{"compound": "PtSc₆S₄", "space_group": "Cmcm, orthorhombic", "method": "DFT (r2SCAN)", "product of resistivity and electron mean free path along the least favourable axis [×10⁻¹⁶ Ω m²]": 37.1}
{"compound": "Cs₂TiF₇", "space_group": "C2/c, monoclinic", "method": "DFT (r2SCAN)", "convex hull distance ΔE_hull [meV per atom]": 91, "cohesive energy [eV/atom]": 4.33, "crystallographic density D_x [g cm⁻³]": 4.05}
{"compound": "ScNi₅Al₇", "space_group": "Imm2, orthorhombic", "method": "DFT (r2SCAN)", "occupation n_3d per Sc atom": 2.0, "normalized first moment of the occupied Sc 3d projected density of states about E_F [eV]": -2.09, "occupation n_3d per Ni atom": 8.9, "normalized first moment of the occupied Ni 3d projected density of states about E_F [eV]": -2.26, "occupation n_3p per Al atom": 2.4, "normalized first moment of the occupied Al 3p projected density of states about E_F [eV]": -3.96}
{"compound": "Sr₃MgPt₃", "space_group": "Cmcm, orthorhombic", "method": "DFT (r2SCAN)", "average Bader volume per Sr atom [Å^3]": 20.2, "average Bader volume per Mg atom [Å^3]": 9.7, "average Bader volume per Pt atom [Å^3]": 35.8}
{"compound": "VRh₆Sb", "space_group": "P4/mmm, tetragonal", "method": "DFT (r2SCAN)", "remark": "metallic, and in good metals electrons carry most of the heat", "B/G ratio": 1.96, "longitudinal speed of sound [km/s]": 6.00, "transverse sound velocity [km/s]": 3.31, "average sound velocity [km/s]": 3.69, "Debye temperature θ_D [K]": 453, "κ_ph,min [W/(m K)]": 1.2}
{"compound": "CsRb3Cr2O8", "space_group": "P-3m1", "method": "DFT (r2SCAN)", "E(VB) − E(VB−1) [eV]": 0.00}
{"compound": "CsPa(AsO₄)₂", "space_group": "P-3m1, trigonal", "method": "DFT (r2SCAN)", "E(VB) − E(VB−1) [eV]": 0.00}
{"compound": "Mg₂Ir₅GaSi₂", "space_group": "P4/mbm, tetragonal", "method": "DFT (r2SCAN)", "V_zz at the Mg nucleus [×10²¹ V/m²]": 0.99, "EFG asymmetry parameter η at the Mg site": 0.70, "Mg quadrupolar coupling constant C_Q (absolute value) [MHz]": 4.77, "frequency of the uppermost Mg NQR line [MHz]": 1.33, "V_zz at the Ga nucleus [×10²¹ V/m²]": 1.99, "EFG asymmetry parameter η at the Ga site": 0.00}